crystal; symmetry; method; V/N [Å^3/atom]
Cu₂SnO₄; C2/m, #12; MACE-MPA-0 (machine-learned potential); 12.3